Computed values

* Ba2AlInSn2H2 in Pm: DFT-PBEsol energy of mixing ΔE_mix (reference states: BaInSnH and BaAlSnH, both in space group P3m1) 1.895 meV per atom